At the r2SCAN meta-GGA level, the (111) facet of vacancy-ordered double perovskite Cs2TeCl6 [Fm-3m] (t_film = 12.1 Å) shows an average distance from each atom to its closest neighbor of 2.802 angstrom, an extent of the slab's atomic coordinates along the surface normal of 9.040 angstrom and a shortest interatomic distance d_min of 2.547 angstrom. At the DFT (PBE) level, the (010) surface of BaPd2SbBi [Pmm2] (12.2 Å film) shows an average distance from each atom to its closest neighbor of 2.857 angstrom, an extent of the slab's atomic coordinates along the surface normal of 10.27 angstrom and a shortest interatomic distance d_min of 2.641 angstrom. At the DFT (PBEsol) level, the (10-10) surface of wurtzite GaAs [P63mc] (3.5 Å film) shows an average distance from each atom to its closest neighbor of 2.424 angstrom, an extent of the slab's atomic coordinates along the surface normal of 1.839 angstrom and a shortest interatomic distance d_min of 2.424 angstrom. At the r2SCAN meta-GGA level, the (110) facet of face-centered cubic Th (t_film = 8.8 Å) shows an average distance from each atom to its closest neighbor of 3.422 angstrom, an extent of the slab's atomic coordinates along the surface normal of 6.757 angstrom and a shortest interatomic distance d_min of 3.379 angstrom. According to DFT (PBEsol), the (11-20) facet of HfZrN2 [P-6m2] (t_film = 4.7 Å) has an average distance from each atom to its closest neighbor of 2.102 angstrom, an extent of the slab's atomic coordinates along the surface normal of 3.034 angstrom and a shortest interatomic distance d_min of 2.047 angstrom. At the DFT (PBE) level, the (110) facet of In6Al [C2/m] (t_film = 9.6 Å) shows an average distance from each atom to its closest neighbor of 2.979 angstrom, an extent of the slab's atomic coordinates along the surface normal of 8.599 angstrom and a shortest interatomic distance d_min of 2.720 angstrom. According to DFT-LDA, the (001) surface of beta-tin Si [I41/amd] (5.3 Å film) has an average distance from each atom to its closest neighbor of 2.379 angstrom, an extent of the slab's atomic coordinates along the surface normal of 3.146 angstrom and a shortest interatomic distance d_min of 2.379 angstrom. According to PBE+D3(BJ), a two-dimensional (2D) nanosheet of Bi3SbSe3Te3 [Pm] (2 ML) has an average distance from each atom to its closest neighbor of 2.916 angstrom, a separation of the outermost nuclei along the surface normal of 17.61 angstrom and an average layer spacing d_avg of 9.960 angstrom.